Calculated properties

crystal, space group, system, method, remark, result
TS3 for Si–N cleavage in Si(NH2)2F-NHSiH3 (Si3N4 cluster model) by HF2⁻ in water, -, "4 further explicit waters, etchant at 1 mol/L, associative path; at this point: Si-F forms", B3LYP-D4/C-PCM, -, Si(central)–N(leaving) bond length 1.755 angstrom; imaginary-mode frequency νi (magnitude) 107 1/cm; d(Si–F) of the forming bond 2.329 angstrom; forming bond–leaving group bond angle 173 deg
CoAl, Pm-3m, "free-standing 0.84 nm diameter [111] nanowire, 24 atoms per repeat, as Al12Co12", RPBE on rescaled PBEsol geometries, this method missed its lab check on elements' work functions, work function 4.46 eV
decomposition of CH3OH* to CH3O* + H* on the (0001) surface of ruthenium precovered with ethylbenzene at 1.3 molecules per square nanometer, -, "1.59 nm² cell, PhEt: ethylbenzene", harmonic transition-state theory on optB88-vdW//rev-vdW-DF2, the same calculation in rev-vdW-DF2 missed its lab check on clean surfaces' barriers; any barrier to entering the layer is left out, "log10 of the reactive sticking coefficient at 300 °C, neglecting site blocking by the layer -1.4"
amorphous In-Zn oxide (In:Zn = 1:1), -, "Zn atom (bonded to 4 O; to 5 O without the defect; 3.99 Å from the defect) at interstitial H (charge -1; as H on metal; nearest metals Zn at 1.6 Å, In at 1.9 Å, Zn at 2.4 Å, Zn at 2.7 Å and In at 2.8 Å)", HSE06 on r²SCAN geometries, "such values missed their lab check; a learned potential made the glass; usually not the lowest form at this charge; the sign means little, as η is near 1", electric quadrupole interaction constant C_Q(⁶⁷Zn) 18.2 MHz
low-k organosilicate glass (SiCOH) with a 2:3 CH3:Si ratio (Si27C18O45H54 supercell), -, "reaction Si-CH3 + HCl → Si-Cl + CH4 of one molecule with one Si-CH3 bond, one bond chosen as representative, 1.84 Å long, coordination 3 O + 1 C at the attacked Si and 3 H + 1 Si at the leaving C, angles to the bond at that C 107°, 112°, 113°", r²SCAN on r²SCAN+rVV10 geometries, the same calculation in r2SCAN+rVV10 missed its lab check on reaction energies; the glass is a bond-switching model, "final-state energy relative to the free reactant molecule and pristine glass (by-product in the gas phase, negative if exoergic) -1.06 eV"
"La,Ti-codoped t-Hf0.5Zr0.5O2 (P42/nmc) with 12.5% La and 6.25% Ti on the cation sublattice and 3.12% of O sites vacant for charge compensation", -, "zero stress, one Hf13Zr13La4Ti2O62 special quasirandom structure (SQS)", HSE06 on r²SCAN+rVV10 geometries, "not checked against measurements; the tetragonal cell is distorted, and is tetragonal only on average", calculated band-gap energy (counting any defect levels) 4.86 eV
third transition state in the aqueous cleavage of the Si-Si bond of Si(OH)3-SiH3 (a cluster model of silicon) by HF, -, "4 further explicit waters, etchant at 1 mol/L, associative path; at this point: H transfer", ωB97M-V/SMD//B3LYP-D4, -, intrinsic atomic orbital (IAO) charge on the Si center 1.99 e; IAO charge q(Si) of the leaving atom -0.10 e
scandium–bismuth neutral-atom pair in isolation, -, "pair energy minus the sum of the isolated-atom energies, lowest state found", scalar-relativistic LDA, not checked against measurements, interaction potential at an internuclear distance of 0.7 Å 768.5 eV; interaction potential at an internuclear distance of 0.8 Å 469.0 eV; interaction potential at an internuclear distance of 0.9 Å 298.9 eV; interaction potential at an internuclear distance of 1 Å 196.8 eV
In-Zn-O in the amorphous phase (In:Zn at. ratio 1:2), -, "O atom (bonded to 3 In; to 3 In and 1 Zn without the defect; 3.13 Å from the defect) at interstitial H (charge +1; as a hydroxyl; nearest metals Zn at 2.4 Å, Zn at 2.6 Å, Zn at 2.6 Å, In at 2.7 Å and Zn at 2.8 Å)", r²SCAN, "not checked against measurements; a learned potential made the glass; without the cell's charged background, about 0.2 eV higher per unit of positive charge; with the core hole its sign may differ", initial-state O 1s core-level shift (CLS) from the mean O binding energy in the defect-free film -0.18 eV; initial-state chemical shift of the O 1s XPS binding energy from the same atom's defect-free value -0.29 eV
single Si atom on a freestanding h-BN monolayer with one N vacancy, -, "the relaxed defect's two sides differ, and one is called the upper, where it lands from above", r²SCAN+rVV10, -, frozen-sheet ν̃_harm of the highest guest mode 461 1/cm; frozen-sheet ν̃_harm of the 2nd highest guest mode 461 1/cm; 3rd highest harmonic vibrational frequency of the guest (sheet fixed) 361 1/cm
Zn substituting for one Si atom at a depth of 4.2 Å in Si-terminated TaSi2(10-12), -, -, BEEF-vdW on rescaled rev-vdW-DF2 geometries, the same calculation in rev-vdW-DF2 missed its lab check on pure metals, Zn-for-Si substitution energy vs. solid zinc and silicon 1.10 eV
clean Ta(110), -, "ordered monolayer of the phosphonic acid C6H7O3P (R-PO(OH)2 → RPO3H* + ½ H2, R = phenyl), 2-molecule cell, 5.21 molecules/nm²", r²SCAN+rVV10 on rev-vdW-DF2 geometries, not checked against measurements, work function of the bare surface 5.02 eV
Y-doped tetragonal (P42/nmc) ZrO2 with Y on 6.25% of cation sites and compensating vacancies on 1.56% of O sites, -, "+3% biaxial strain relative to the polar phase's (111) plane, lowest-energy orientation for this phase, one Zr30Y2O63 SQS cell", HSE06 on r²SCAN+rVV10 geometries, "the same calculation in r2SCAN+rVV10 missed its lab check; the tetragonal cell is distorted, and is tetragonal only on average", energy relative to the monoclinic film 21.3 meV per formula unit
amorphous InGaZnO_x (In/Ga/Zn molar ratio 1/1/2), -, "19 O atoms (those within 4 Å of the defect) at an O vacancy holding one H (charge -1; as H on metal; the missing O was bonded to 2 Ga and 1 Zn; nearest metals In at 1.8 Å, Zn at 2.1 Å, Ga at 2.7 Å, In at 3.0 Å and Ga at 3.1 Å)", r²SCAN, "not checked against measurements; a learned potential made the glass; it may ionize in a larger cell; metals trap two of the electrons, and in HSE06 such forms are almost never as stable as charge +1; without the cell's charged background, about 0.2 eV higher per unit of positive charge", average initial-state O 1s BE shift vs. the same atoms in the defect-free cell -0.09 eV
perovskite SrTiO3 with 4 Ca for Sr in 8 formula units, -, "one quasi-random cell, (001) film at -3% biaxial strain, space group P42mc", r²SCAN+rVV10, not checked against measurements; the perovskite cell's tilts and polarity may come from its cation order; for one orientation of the dopants, energy of the strained cell relative to the stress-free cell 82.2 meV per formula unit
amorphous InGaZnO_x (In/Ga/Zn molar ratio 2/1/3), -, "In atom (with a share of the trapped electrons; neighbours O at 2.09, 2.14, 2.26 and 2.62 Å; nearest metal Ga at 2.63 Å; 2.09 Å from the defect) at an O vacancy holding one H (charge -1; as H on metal; the missing O was bonded to 2 In, 1 Ga and 1 Zn; nearest metals In at 2.1 Å, Zn at 2.1 Å, Ga at 2.1 Å, In at 2.2 Å and Zn at 3.3 Å)", r²SCAN, "such values missed their lab check, which had only other elements; a learned potential made the glass; metals trap two of the electrons, and in HSE06 such forms are almost never as stable as charge +1; includes a lasting rearrangement of the glass; the sign means little, as η is near 1", nuclear quadrupole interaction constant C_Q(¹¹⁵In) -318 MHz; ηQ 0.95
a-HfO2 (6.7 OH/nm²), -, "F atom (bonded to Hf of the surface) of reacted XeF2 (split into Xe (with no bond to the surface) and 2 × F (on Hf)), coverage = 0.84/nm2", r²SCAN ΔSCF on r²SCAN+rVV10 geometries, "not checked against measurements; one small patch, and a learned potential made the glass; other products may be lower", "EB(F 1s) − EB(F 1s, F bonded to Xe in XeF2 gas) -3.59 eV; initial-state contribution to the F 1s core-level shift relative to F bonded to Xe in gas-phase XeF2 -2.65 eV; final-state relaxation contribution to the F 1s chemical shift from fluorine bonded to xenon in the free XeF2 molecule -0.94 eV"
atomic O adsorbed on clean Ti(0001), -, adsorbate loading of 0.84 per nm², vdW-DF2, the same calculation in r2SCAN+rVV10 missed its lab check, "E_slab+ads − E_slab − E_ads,free -8.77 eV; adsorption energy referenced to half a gas-phase O2 molecule -6.08 eV"
gaseous HfI, -, name: hafnium monoiodide, ωB97M-V without VV10//ωB97X-D3(BJ), not checked against measurements, mean static electronic polarisability 17.0 Å^3
the aqueous cleavage of the Si-O bond of Si(OH)2F-OSiH3 (a cluster model of SiO2) by HF2⁻, -, "3 further explicit waters, etchant at 1 mol/L, associative path", DLPNO-CCSD(T)/CBS//B3LYP-D4 plus ωB97M-V/SMD solvation, this method missed its lab check, "ΔG(separated reactants → reactant complex) at 25 °C 12.8 kJ mol⁻¹; ΔG‡(TS1) vs. separated reactants (Si–F formation, 25 °C) 32.6 kJ mol⁻¹; Gibbs energy of the addition intermediate at 25 °C measured from the isolated reactants 6.0 kJ mol⁻¹; free-energy change from the separated reactants to the second transition state (Si–O bond scission accompanied by hydrogen transfer) at 25 °C 41.4 kJ mol⁻¹; ΔGPC relative to isolated reactants (T = 25 °C) 11.5 kJ mol⁻¹"
the gas-phase reaction Si(CH3)2(N(CH3)2)2 + Si(OCH3)(OSiH3)3 → Si(CH3)2(N(CH3)2)(OSi(OSiH3)3) + N(CH3)3, -, second reactant: a molecular model of a methoxy group; surface modeled: silica, transition-state theory with Eckart tunneling on PW6B95-D3(BJ)//ωB97X-D3(BJ), not checked against measurements, log10 of the high-pressure-limit rate constant (cm³ molecule⁻¹ s⁻¹) at 100 °C -54.5; log10 of the high-pressure-limit rate constant (cm³ molecule⁻¹ s⁻¹) at 200 °C -46.8; log10 of the high-pressure-limit rate constant (cm³ molecule⁻¹ s⁻¹) at 300 °C -41.7; log10 of the high-pressure-limit rate constant (cm³ molecule⁻¹ s⁻¹) at 400 °C -38.1
TaCl3⁺ + NH2⁻ channel in the electron-impact ion-pair dissociation of gas-phase TaCl3(NH2), -, -, ωB97M-V//ωB97X-D3(BJ), not checked against measurements, thermochemical threshold at 0 K 11.03 eV
perovskite cell of 8 SrTiO3 units with co-substitution of 3 Sr by Y and 3 Ti by Al, -, "one SQS supercell relaxed to zero stress, P1 symmetry", r²SCAN+rVV10, not checked against measurements, average distance from Sr to its bonded neighbors 2.647 angstrom; shortest nearest-neighbour bond length at Sr sites 2.437 angstrom; CN_eff(Sr) 10.0; max. Sr displacement from ideal site 0.18 angstrom; average distance from Y to its bonded neighbors 2.450 angstrom; shortest nearest-neighbour bond length at Y sites 2.317 angstrom
MoO2Cl2 adsorbed on Mo(110), -, -, rev-vdW-DF2, -, "shortest Mo(adsorbate)–Mo(surface) bond length 2.43 angstrom; shortest Cl-Mo distance (adsorbate Cl, surface Mo) 2.64 angstrom; shortest O-Mo distance (adsorbate O, surface Mo) 2.05 angstrom; largest Mo-Cl bond length inside the adsorbate 2.76 angstrom; largest Mo-O bond length inside the adsorbate 2.14 angstrom"
gas-phase electron-impact dissociative ionization YS + e⁻ → S⁺ + Y + 2e⁻, -, -, ωB97M-V//ωB97X-D3(BJ), not checked against measurements; an atom's spin-orbit lowering may be too small, thermochemical threshold at 0 K 15.51 eV
an isolated pair of neutral K and Zr atoms, -, "lowest electronic state found, relative to the separate atoms", scalar-relativistic CCSD(T), not checked against measurements, interaction potential at an internuclear distance of 0.9 Å 206.2 eV; interaction potential at an internuclear distance of 1 Å 135.4 eV; interaction potential at an internuclear distance of 1.1 Å 91.47 eV; interaction potential at an internuclear distance of 1.2 Å 62.67 eV; interaction potential at an internuclear distance of 1.3 Å 43.45 eV; interaction potential at an internuclear distance of 1.4 Å 30.45 eV
an adlayer of atomic F on Si/Ti-terminated C54-TiSi2(131) (axes a < b < c), -, 1.11 nm² cell, rev-vdW-DF2, -, "work function at a coverage of 0.9 per nm² 4.88 eV; adsorbate Bader charge, averaged over the adlayer, at 0.9 adsorbates/nm² -0.65 e; work function at a coverage of 3.6 per nm² 5.86 eV; adsorbate Bader charge, averaged over the adlayer, at 3.6 adsorbates/nm² -0.68 e; work function at a coverage of 5.4 per nm² 6.07 eV; adsorbate Bader charge, averaged over the adlayer, at 5.4 adsorbates/nm² -0.73 e"
C, Fd-3m, "interstitial B, charge +1, atom: C with 4 C at 1.40 to 1.58 Å, 2.2 Å from the defect", r²SCAN ΔSCF, such values missed their lab check, C 1s binding energy shift with respect to the pristine bulk 1.32 eV; initial-state contribution to the C 1s core-level shift relative to the perfect crystal 1.34 eV; final-state relaxation contribution to the C 1s BE shift from the perfect-lattice value -0.02 eV
a Si dangling bond (backed by two Si and one O) near the interface of SiO2 on Si(001), -, "1.2 Å into the Si from interface 1, total charge 0, reaction: Si• + HCl → Si-Cl + H", RPBE, "one path at one site in one model; the released atom ends up bonded, not free; an end point may not be fully relaxed; the path dips below its start; not checked against measurements", EIS relative to neutral DB + HCl(g) 1.10 eV
amorphous indium gallium oxide (In:Ga = 3:1 in atomic ratio) with interstitial chlorine, -, "at a site where it rests at charge -1 as a chloride ion, with Cl bonded to In at 2.59 Å, In at 2.61 Å, In at 2.69 Å, In at 2.95 Å, Fermi level at the conduction band minimum, against ½Cl2", r²SCAN, a learned potential made the glass; not checked against measurements; one site in one model; includes a lasting rearrangement of the glass, energy required to form the defect in charge state -1 -0.22 eV
lone Pd atom on a substrate-free pristine 1T-SnS2 single layer, -, -, HSE06+rVV10 on r²SCAN+rVV10 geometries, not checked against measurements, "permeation barrier across the sheet, referenced to the landing site 2.08 eV"
gaseous InCl2I, -, name: dichloroiodoindium, binary-encounter-Bethe (BEB) theory on Hartree-Fock orbitals with an ωB97M-V threshold, not checked against measurements, maximum total EI cross section 14.3 Å²; peak position of the electron-impact ionization cross section 67 eV